Calculated properties

1. gas-phase protolysis Mo(N(CH3)2)4 + HI → Mo(N(CH3)2)3I + HN(CH3)2: PW6B95-D3(BJ)//ωB97X-D3(BJ) (remark: the same calculation in ωB97M-V missed its lab check on transition metals' reaction enthalpies) enthalpy change of the reaction at 298 K -78.1 kJ/mol